DFT results

Task: estimate the DFT (r2SCAN) result for Mg8Sn3Si [Pm-3m].
Answer: bulk modulus of elasticity 48.8 GPa